Calculated properties

Task: estimate the BEEF-vdW result for orthorhombic AgPAsN (I2<sub>1</sub>2<sub>1</sub>2<sub>1</sub>) (remark: doubtful: it includes the strain energy of another functional's geometry).
Answer: energy of formation 0.15 eV per atom

Task: estimate the DFT-PBEsol result for rhombohedral MoSc<sub>2</sub>S (R-3m).
Answer: energy of formation -0.67 eV per atom

Task: estimate the DFT (LDA) result for orthorhombic MgSnPbTe<sub>3</sub> (Imm2) (remark: doubtful: it includes the strain energy of another functional's geometry).
Answer: energy of formation -0.45 eV per atom

Task: estimate the DFT (LDA) result for trigonal Pt<sub>2</sub>HfS<sub>3</sub>Se<sub>3</sub> (P3m1) (remark: doubtful: it includes the strain energy of another functional's geometry).
Answer: energy of formation -0.76 eV per atom

Q: What does DFT-r2SCAN give for monoclinic Sc<sub>2</sub>Li<sub>2</sub>SiS<sub>6</sub> (Cc)?
A: The energy of formation is -1.60 eV per atom.

Task: estimate the OFR2 result for tetragonal IrFe<sub>6</sub>V (P4/mmm) (remark: doubtful: it includes the strain energy of another functional's geometry).
Answer: energy of formation -0.09 eV per atom

Q: What does DFT-HSE06 give for rhombohedral CdZn<sub>4</sub>S<sub>3</sub>Se<sub>2</sub> (R3m) (remark: doubtful: it includes the strain energy of another functional's geometry)?
A: The energy of formation is -0.57 eV per atom.

Q: What does DFT-r2SCAN give for monoclinic Pb<sub>6</sub>Ge<sub>4</sub>Se<sub>4</sub>TeS<sub>5</sub> (Pm)?
A: The energy of formation is -0.43 eV per atom.

Q: What does PET-OMat-S (machine-learned potential) give for orthorhombic In<sub>3</sub>AlMo<sub>2</sub>Sc (Cmmm) (Cmmm ordering, 25% unlike pairs)?
A: The energy of formation is -0.02 eV per atom.

Task: estimate the DFT-r2SCAN result for hexagonal PtAs (P6<sub>3</sub>/mmc).
Answer: energy of formation -0.27 eV per atom

Q: What does DFT-r2SCAN give for monoclinic Al<sub>4</sub>SSe<sub>5</sub> (C2/m)?
A: The energy of formation is -0.88 eV per atom.

Task: estimate the DFT-r2SCAN result for HfZrCo2Pd2Zn2 (P-4m2) (remark: doubtful: it includes the strain energy of another functional's geometry).
Answer: energy of formation -0.39 eV per atom

Task: estimate the PET-OMat-S (machine-learned potential) result for tetragonal Ni<sub>5</sub>PtFeMn (P4/mmm).
Answer: energy of formation -0.15 eV per atom

Task: estimate the PET-OMAD-S (machine-learned potential) result for monoclinic Mo<sub>4</sub>Bi<sub>3</sub>LaN<sub>12</sub> (C2).
Answer: energy of formation -0.18 eV per atom

Task: estimate the DFT-r2SCAN result for monoclinic V<sub>2</sub>HgZnO<sub>7</sub> (C2) (C2 ordering, 33% unlike pairs).
Answer: energy of formation -1.99 eV per atom

Q: What does MACE-MPA-0 (machine-learned potential) give for hexagonal AlGaHf<sub>6</sub> (P-6m2)?
A: The energy of formation is -0.23 eV per atom.

Task: estimate the optB86b-vdW result for AgIrRh4Ni2Al8 (Imm2) (remark: doubtful: it includes the strain energy of another functional's geometry).
Answer: energy of formation -0.77 eV per atom

Task: estimate the DFT-r2SCAN result for tetragonal AlInSe<sub>2</sub> (P4/mmm).
Answer: energy of formation -0.44 eV per atom

Q: What does DFT-HSE06 give for tetragonal SnPt<sub>6</sub>Ta (P4/mmm)?
A: The energy of formation is -0.69 eV per atom.

Task: estimate the optB88-vdW result for NiPd5In4 (C2/m) (remark: doubtful: it includes the strain energy of another functional's geometry).
Answer: energy of formation -0.27 eV per atom

Q: What does r²SCAN+D3(BJ)-ATM give for chalcopyrite InAuTe<sub>2</sub>?
A: The energy of formation is -0.27 eV per atom.

Q: What does DFT-PBEsol give for orthorhombic SnPbSrO<sub>4</sub> (Cmcm)?
A: The energy of formation is -1.92 eV per atom.

Task: estimate the r²SCAN+rVV10 result for cubic AlNiNbTa (F-43m).
Answer: energy of formation 0.05 eV per atom

Q: What does MS-B86bl give for cubic Co<sub>3</sub>Ru<sub>5</sub> (Im-3m) (remark: doubtful: it includes the strain energy of another functional's geometry)?
A: The energy of formation is 0.37 eV per atom.

Q: What does SevenNet-l3i5 (machine-learned potential) give for Ni9AuSi2 (P4/mmm)?
A: The energy of formation is -0.25 eV per atom.

Q: What does DFT-r2SCAN give for hexagonal NaCs<sub>2</sub>P (P6<sub>3</sub>/mmc)?
A: The energy of formation is -0.36 eV per atom.

Q: What does DFT-PBEsol give for AuGeSb (F-43m)?
A: The energy of formation is 0.02 eV per atom.

Task: estimate the MACE-MPA-0 (machine-learned potential) result for trigonal IrRbSbO<sub>6</sub> (P312).
Answer: energy of formation -1.32 eV per atom

Q: What does DFT-HSE06 give for tetragonal Al<sub>2</sub>PtRh (P4/mmm) (remark: doubtful: it includes the strain energy of another functional's geometry)?
A: The energy of formation is -1.24 eV per atom.

Task: estimate the DFT-HSE06 result for orthorhombic Sn<sub>2</sub>In<sub>4</sub>Ag<sub>2</sub>Au<sub>3</sub>Cu (Amm2) (remark: doubtful: it includes the strain energy of another functional's geometry).
Answer: energy of formation -0.09 eV per atom

Task: estimate the r²SCAN+rVV10 result for hexagonal RuCoTa (P6<sub>3</sub>/mmc).
Answer: energy of formation -0.24 eV per atom

Q: What does r²SCAN+D3(BJ)-ATM+SOC give for Y2NbCu6 (P6/mmm)?
A: The energy of formation is -0.02 eV per atom.